DFT results

We ran r2SCAN+rVV10 on the reaction Si2H5* + H* → SiH2* + SiH4(g) (elimination from an adsorbed fragment; the group's SiH3 leaves with the other site's H, and its Si atom bonds to that site) at the two atoms of one dimer (Ge-Si2H5 and Ge-H) on otherwise H-covered Ge(001)-2×1 (2.56 nm² cell) and found that its zero-point correction to the activation barrier is -0.09 eV and its zero-point correction to the reaction energy (to the separated products) is -0.04 eV.

When the etch step (*O)2SiF2 + HF(g) + iPrOH(g) → (*O)SiF3 + *OH + CH3(CH(CH3)(OH))(g) (HF breaking the Si-O back bond, with iPrOH as the proton's relay; once the site has reacted with 1 HF) on a-SiO2 with 4.1 surface OH sites per nm² (fourfold-coordinated Si, initially 1.57/1.58 Å from its F neighbors and 1.60/1.61 Å from its O neighbors, 1.61 Å bond dissociates, 1.45 nm² simulation cell) is calculated with r2SCAN+rVV10 (remark: one patch of a glass that a learned potential made; one site of one small amorphous model; the surface is metastable, as it has a lower form), the zero-point correction to the activation barrier (from the adsorbed state) is -0.05 eV and the zero-point correction to the co-adsorption energy of both molecules before reaction is 0.16 eV.